{"formula": "CaV2O6", "sg": "C2/m", "case": "neutral O vacancy defect (site 2 of 3), 27-atom supercell, elemental reference states", "xc": "DFT (PBEsol)", "ΔE_f [eV]": 4.83}
{"formula": "MoSi2-type Au2Al", "case": "(001) surface, 13.1-Å-thick slab", "xc": "EAM (force field)", "γ_surf [J/m²]": 1.40}
{"formula": "Mo2S3Te", "sg": "P21/m", "case": "isolated sheet, 1 monolayer", "xc": "HSE06 hybrid DFT", "remark": "doubtful", "CBM depth below vacuum [eV]": 3.37}
{"formula": "Cd2SeS", "sg": "P-4m2", "xc": "r2SCAN+D3(BJ)", "cell volume per atom [A^3/atom]": 26.6}
{"formula": "PbSnO2", "sg": "Pmm2", "case": "isolated sheet, 1 monolayer", "xc": "rVV10", "formation energy [eV atom⁻¹]": -1.23}
{"formula": "Ta2W", "sg": "Fmmm", "case": "(100) surface, 9.7-Å-thick slab", "xc": "DFT-LDA", "average DOS within approximately ±0.2 eV of the Fermi level [states/eV per atom]": 1.243}
{"formula": "W3GeSi5", "sg": "Fmm2", "case": "(010) surface, 20.5-Å-thick slab", "xc": "DFT (PBEsol)", "average DOS within approximately ±0.2 eV of the Fermi level [states/eV per atom]": 0.365}
{"formula": "TaNbN2", "sg": "Pmm2", "case": "substitutional C on the N site (next to 4 Nb and 2 Ta), C doping level: 6.25%", "xc": "DFT (PBEsol)", "remark": "doubtful", "average DOS within approximately ±0.4 eV of the Fermi level [states/eV per atom]": 0.173}
{"formula": "InSbTe3", "sg": "P-1", "case": "Pb substituting for In, 1 in 6", "xc": "PBE+D3(BJ)", "a [Å]": 4.260, "b [Å]": 7.395, "unit-cell edge length c [Å]": 10.13, "average distance from the impurity site to the 6 nearest atoms [Å]": 3.167, "ΔV_atom/V_atom [%]": 0.720}
{"formula": "Mg3ZnGe4O12", "sg": "C2", "xc": "DFT (PBE)", "formation energy [eV atom⁻¹]": -2.00}
{"formula": "Zr3NbMoWN6", "sg": "Cm", "xc": "DFT (PBEsol)", "average DOS within approximately ±0.4 eV of the Fermi level [states/eV per atom]": 0.379, "mixing energy relative to Zr3NbMo2N6 and Zr3NbW2N6 in the Cm structure [meV atom⁻¹]": 6.378}
{"formula": "C40 NbSi2", "sg": "P6222", "case": "As substituting for Si, 16.7% As", "xc": "DFT (PBE)", "a [Å]": 4.844, "unit-cell edge length c [Å]": 6.644, "average distance from the impurity site to the 14 nearest atoms [Å]": 2.894, "ΔV_atom/V_atom [%]": 1.847}
{"formula": "MnZnO2", "sg": "P1", "case": "neutral Zn vacancy defect (site 2 of 2), 32-atom host supercell", "xc": "DFT (PBE)", "remark": "doubtful: the moment doesn't fit the electron count, so bands are partly filled on this k-mesh", "net magnetic moment of the simulation cell (spin only) [μ_B]": 1.409, "largest local magnetic moment (spin contribution) [μ_B]": 3.756}
{"formula": "rutile WO2", "xc": "BLYP", "remark": "doubtful: it includes the strain energy of another functional's geometry", "formation energy [eV atom⁻¹]": -2.00, "experiment": "WO2 (P21/c): formation enthalpy -589.5 kJ/mol (298.15 K)"}
{"formula": "CoCu", "sg": "C2/m", "xc": "EAM (force field)", "lowest zone-center optical phonon frequency (negative if imaginary) [1/cm]": 121.9}
{"formula": "Al5In3Ga4Te2Se10", "case": "isolated sheet", "xc": "DFT (PBEsol)", "average nearest-neighbour interatomic distance [Å]": 2.495, "thickness between the outermost atoms [Å]": 5.339, "a [Å]": 7.697, "b [Å]": 10.17, "mean nearest-neighbour (NN) distance of indium for a coordination number of 4 [Å]": 2.655, "mean nearest-neighbour (NN) distance of aluminum for a coordination number of 4 [Å]": 2.510}